Computed values

At the HSE06 level, a Ga vacancy near the SiO2/GaN(1-100) interface (4.3 Å from interface 2 on the GaN side, site with 4 N neighbors) (remark: one site in one model; the defect moves or rebonds away from this site) shows a net spin moment (charge state +2) of 1 μB, a shortest distance across the vacancy, N-N (charge state +2) of 1.12 Å and a largest Hirshfeld spin of one atom, on Ga (charge state +2) of 0.22 μB.
According to HSE06, a Si vacancy with N in place of C beside it near the interface of SiO2 on the polar faces of 4H-SiC (4H-SiC(0001) Si-face/SiO2, interface no. 1, 3.2 Å on the semiconductor side) (remark: one site in one model; the defect moves or rebonds away from this site; its rebonding leaves an atom further out short of a bond) has a net spin moment (charge state +2) of 1 μB and a largest Hirshfeld spin of one atom, on C (charge state +2) of 0.45 μB.